ordered Sc₀.₈Al₀.₂N [C2/m], +1.5% biaxial strain parallel to (010) | PBE (remark: doubtful: the gap is so narrow that the bands may be inverted) | m_h* (harmonic average over directions) 0.403 m_e
ZrHf₂S₃Se₃ [P3m1], +1.5% biaxial strain in (0001), no Poisson relaxation | r²SCAN+D3(BJ) | m_h* (harmonic average over directions) 0.294 m_e | ΔE vs. the undeformed cell 5.294 meV per atom | mean biaxial stress (tension positive) 2.369 GPa
ordered Ta₀.₅Nb₀.₅VO₅ [Pm], [010] axis strained uniaxially by -2% | PBE | unit-cell parameter a 4.034 Å | b-axis length 3.659 Å | unit cell dimension c 12.59 Å | calculated density 4.788 g/cm³ | mean nearest-neighbor separation 1.781 Å | minimum distance from Ta to its nearest neighbors 1.834 Å
titanium tin sulfide (TiSnS₄) [Pc], +2.4% biaxial strain in (001), no Poisson relaxation | PET-OMat-S (machine-learned potential) (remark: doubtful: it relaxed to a cell whose proportions differ from the given one's by over 8%) | ΔE vs. the undeformed cell 7.957 meV per atom | mean biaxial stress (tension positive) 2.349 GPa
cesium thallium bromide (CsTlBr₃) [Fm3̄m] | PBE | cell volume per atom 41.6 A^3/atom
V₃Pb intermetallic [P6₃/mmc], -0.5% biaxial strain parallel to (0001) | LDA | electronic density of states near the Fermi level (within about 0.2 eV) 1.423 states/eV per atom
tin silicide (SnSi₁₁) [Cm], pressurized to 4 GPa | HSE06 (remark: doubtful: the step to a band edge, which was taken from another method's bands, may not hold here) | computed bandgap 0.52 eV
γ′-trinickel aluminide [Pm3̄m], pressurized to 8 GPa | PBEsol | cell volume per atom 10.5 A^3/atom
ordered CdS₀.₇₅Se₀.₂₅ [Pm] | r²SCAN | heat of formation -0.78 eV/atom
GaTiO3 [Pm-3m] | PBE | electronic density of states near the Fermi level (within about 0.2 eV) 0.351 states/eV per atom
WSeTe [P6̄m2], +0.5% biaxial strain parallel to (0001) | rev-vdW-DF2 | unit-cell parameter a 3.432 Å | unit cell dimension c 13.59 Å | calculated density 9.357 g/cm³ | mean nearest-neighbor separation 2.647 Å | minimum distance from Se to its nearest neighbors 2.573 Å | distance from selenium to the furthest atom in its first coordination sphere 2.573 Å
ordered LiTa₀.₅Nb₀.₅O₃ [R3], +2.4% biaxial strain parallel to (0001) | PET-OMAD-S (machine-learned potential) | cell volume per atom 10.9 A^3/atom